According to DD-r2SCAN, a Li interstitial in monoclinic HfO₂ (total magnetic moment 0 μB for q = +1 and 1 μB for q = 0) (remark: one charge is never the lowest (negative U); from an extrapolated curve; such values missed their lab check) has a reorganization energy in charge state 0, from the optimized geometry of charge state +1 of 0.89 eV and an electron–phonon coupling strength (Huang–Rhys factor) in charge state 0, from the geometry of charge state +1 of 23.
According to transition-state theory with Eckart tunneling on PW6B95-D3(BJ)//ωB97X-D3(BJ), the gas-phase reaction NH3 + cyclo[OSiH2OSiH2OSiH2] → NH2SiH2OSiH2OSiH2OH (second reactant: a molecular model of a siloxane ring of three Si; surface modeled: silica) (remark: not checked against measurements) has a decadic logarithm of the reaction rate constant in cm³ per molecule per second at 100 °C in the high-pressure limit of -29.7, a decadic logarithm of the reaction rate constant in cm³ per molecule per second at 200 °C in the high-pressure limit of -26.1, a decadic logarithm of the reaction rate constant in cm³ per molecule per second at 300 °C in the high-pressure limit of -23.7 and a decadic logarithm of the reaction rate constant in cm³ per molecule per second at 400 °C in the high-pressure limit of -22.1.
According to HISS, the N_O defect in amorphous InGaZnO₄ with a low mass density of 5.53 g cm⁻³ (fourfold O site in the pristine host with Ga at 1.90 Å and In at 2.25, 2.25 and 2.32 Å, E_F = E_C, ½N₂ and ½O₂ as references) (remark: a learned potential made the glass; not checked against measurements, and a related check on crystals missed; one site in one model) has a formation energy of the defect in the +1 charge state of 5.99 eV and a formation energy of the defect in the -1 charge state of 3.88 eV.
At the transition-state theory on r2SCAN+rVV10 (no better than guessing on published processes) level, the initial uptake of HfCl4 after the inhibitor trimethoxy(propyl)silane (100 Pa; a layer with a one-molecule gap in each cell wherever it stays) on H-passivated Si(100)-2×1 surface (one H per dimer atom) relative to amorphous SiO₂ with 4.1 OH groups per nm² (partial pressure of the precursor: 10 Pa) (remark: this method missed its lab check on sticking probabilities; first steps on ideal surfaces, not a film's selectivity; one patch of a glass that a learned potential made; the limits are for a further step that takes 1 s or no time; the slab has a lower form; this approach missed its lab check on selectivity) shows a lower bound on log10 of the ratio of the uptake rate on H-terminated Si to that on SiO₂ at 150 °C of -20.1, a lower bound on log10 of the ratio of the uptake rate on H-terminated Si to that on SiO₂ at 250 °C of -17.1, a lower bound on log10 of the ratio of the uptake rate on H-terminated Si to that on SiO₂ at 350 °C of -15.0, a log₁₀ of the H-terminated Si to SiO₂ uptake-rate ratio at 150 °C (upper limit) of -13.7, a log₁₀ of the H-terminated Si to SiO₂ uptake-rate ratio at 250 °C (upper limit) of -11.9 and a log₁₀ of the H-terminated Si to SiO₂ uptake-rate ratio at 350 °C (upper limit) of -10.7.
According to r2SCAN, an O atom (bonded to 3 In and 1 Ga; to 4 In without the defect; 3.58 Å from the defect) at interstitial H (charge +1; as a hydroxyl; nearest metals Ga at 2.5 Å, Ga at 2.6 Å, In at 2.7 Å, In at 2.8 Å and In at 2.9 Å) in non-crystalline In-Ga oxide of metal composition In:Ga = 2:1 (remark: not checked against measurements; a learned potential made the glass; without the cell's charged background, about 0.2 eV higher per unit of positive charge; with the core hole its sign may differ) has an O 1s binding energy shift without final-state effects, relative to the O average in the defect-free film of 0.38 eV and an initial-state contribution to the O 1s binding energy shift, referenced to the same atom with no defect present of 0.25 eV.
At the r2SCAN+rVV10//rev-vdW-DF2 level, the Ru(C₂H₅) + O → Ru(C₂H₄) + OH reaction with all species adsorbed on Ru(101̄5) (remark: this method puts whole depositions too far uphill) shows a reaction energy E_rxn, non-interacting separate adsorbates of -0.01 eV.
According to rev-vdW-DF2, the band of the Si-H stretch of SiH3 bonded to Si (one mode per cell) at the reacting site after the step SiH4(g) → SiH3* + H* (at the two atoms of one dimer (bare Si and bare Si)) on clean Si0.25Ge0.75(001)-2×1 (cell covering 2.5 square nanometres) (remark: the product may have lower forms) has a band position (harmonic approximation) of 2130 1/cm.
According to ωB97M-V//ωB97X-D3(BJ), gaseous BOCl (name: chlorooxoboron) has a proportion of B 2s character in the extra electron's orbital in the optimised anion structure of 36 %, a proportion of B 2p character in the extra electron's orbital in the optimised anion structure of 21 %, a proportion of Cl 3p character in the extra electron's orbital in the optimised anion structure of 17 %, a proportion of O 2p character in the extra electron's orbital in the optimised anion structure of 14 %, a contribution from outside the free atoms' occupied shells to the extra electron's orbital in the optimised anion of 11 % and an RMS radius of the excess-electron orbital in the relaxed anion of 1.9 Å.
According to ωB97M-V//ωB97X-D3(BJ), gaseous AlBr2(CO) (name: dibromo(carbonyl)aluminium) (remark: not checked against measurements) has an adiabatic EA (anion relaxes to weakly associated fragments) of 2.35 eV.
At the transition-state theory on HSE06-D3(BJ)//r2SCAN+rVV10 with a CCSD(T) cluster correction level, the etch step (*O)2SiF2 + HF(g) → (*O)SiF3 + *OH (HF breaking the Si-O back bond; once the site has reacted with 1 HF) on amorphous SiO₂ with a surface concentration of 1.4 free –OH sites/nm² (Si site with initial bond lengths Si-F 1.58, 1.58 Å and Si-O 1.59, 1.60 Å, breaking the 1.60 Å bond, 1.45 nm² cell) (remark: r2SCAN+rVV10 missed its lab check on barriers; one patch of a glass that a learned potential made; one site of one small amorphous model; the surface is metastable, as it has a lower form) shows a log10 of the reaction rate per free site in s⁻¹ from the gas phase at 1 Torr and 25 °C of -9.3, a log10 of the reaction rate per free site in s⁻¹ from the gas phase at 1 Torr and 250 °C of -4.3, a log10 of the reaction rate per free site in s⁻¹ from the gas phase at 1 Torr and 600 °C of -1.6, a base-10 logarithm of the first-order rate constant in s⁻¹ for reaction of the adsorbed reactant at 25 °C of -5.7, a base-10 logarithm of the first-order rate constant in s⁻¹ for reaction of the adsorbed reactant at 250 °C of 2.0 and a base-10 logarithm of the first-order rate constant in s⁻¹ for reaction of the adsorbed reactant at 600 °C of 6.0.
At the r2SCAN level, the a fault with a vector of about [0.43 -0.36 0.5], which began as the Al-rich antiphase boundary on (2 1 0) with displacement vector 1/2[1 -1 1] in CsCl-type IrAl (remark: it slid to another displacement vector as it relaxed) shows an excess volume per area (against the perfect crystal with as many atoms) of 0.04 Å, a nearest-neighbor Al-Al distance (shortest) of 2.60 Å, a smallest distance between an aluminum atom and any iridium atom of 2.42 Å and a nearest-neighbor Ir-Ir distance (shortest) of 2.95 Å.
According to HSE06, an O vacancy near the interface of amorphous Al2O3 on amorphous InGaZnO4 (0.2 Å into the amorphous InGaZnO4 from interface 1, total charge 0, reaction: the O vacancy + H2 → 2 H on its cations) (remark: one path at one site in one model; not checked against measurements) has a total-energy change from initial to final state of 0.40 eV.